Simulation summary

[RPBE] Br2 on bare NiSi(010), Miller indices referred to the Pnma cell with b as the short axis, coverage 0.89 per nm², reacted: split into 2 × Br (on Si), 1 Br-Br bond opened (remark: the thin slab distorts; the surface is metastable, as it has a lower form): d_min(Br_ads-Si_surf) = 2.30 Å
[RPBE] atomic Br adsorbed on bare CoSi2(111), ending in a Si-Co-Si trilayer, θ = 0.91 nm⁻²: d_min(Br_ads-Si_surf) = 2.40 Å